We ran PBE on the (110) surface of Li2ClBr [P4/mmm] (16.0 Å film) and found that its electron affinity is 1.53 eV.
When the (001) surface of Sc2AlN3 [I4/mmm] (13.1 Å film) is calculated with r²SCAN, the ionization potential is 3.21 eV.